Simulation summary

With DD-r2SCAN, we obtain for tungsten incorporated on the hafnium sublattice in ferroelectric orthorhombic HfO2 (total magnetic moment 0 μB for q = +2 and 1 μB for q = +1) (remark: such values missed their lab check) a relaxation energy (charge +2, from the geometry of charge +1) of 1.01 eV, a Huang Rhys factor (charge +2, from the geometry of charge +1) of 22, an effective phonon energy (charge +2, along the +2/+1 configuration coordinate) of 39 meV, a relaxation energy (charge +1, from the geometry of charge +2) of 1.02 eV, a Huang Rhys factor (charge +1, from the geometry of charge +2) of 23 and an effective phonon energy (charge +1, along the +2/+1 configuration coordinate) of 38 meV.
With r2SCAN, we obtain for carbon incorporated on the silicon sublattice paired with the oxygen vacancy in alpha-quartz SiO2 (total magnetization (μB): 1 for q = +1, 0 for q = 0, metastable minimum for q = 0) (remark: one charge is never the lowest (negative U); such values missed their lab check) a relaxation energy (charge 0, from the geometry of charge +1) of 2.80 eV.